Calculated properties

[DFT-HSE06] rhombohedral HgGaSbTe(11-20) surface (R3m, #160), 6.6 Å thick layer (remark: doubtful: it includes the strain energy of another functional's geometry): surface energy = 0.30 J/m²
[DFT-HSE06] Mg6ZrS8 (I4/mmm): calculated widest gap near the Fermi level = 3.002 eV, calculated gap between filled and empty levels = 3.002 eV
[DFT-HSE06] rhombohedral Bi2Sb2Te3(11-20) surface (R-3m, #166), 10.9 Å thick layer (remark: doubtful: it includes the strain energy of another functional's geometry): surface energy = 0.39 J/m²
[SCAN+rVV10] monoclinic CsRbSn2Bi2 (Cm, #8) (remark: doubtful: it includes the strain energy of another functional's geometry): formation energy = -0.34 eV per atom
[AM05] cubic RuCoGaGe (F-43m, #216) (remark: doubtful: it includes the strain energy of another functional's geometry): formation energy = -0.24 eV per atom
[DFT-r2SCAN] monoclinic CoAu5In4 (Cm, #8): bulk modulus = 101 GPa
[DFT-PBEsol] orthorhombic Sc5Ni2Sn (Fmmm, #69): density of states within about 0.4 eV of the Fermi level = 1.167 states/eV per atom
[r2SCAN+rVV10] tetragonal CaRh2Ge2 (I4/mmm, #139): formation energy = -0.87 eV per atom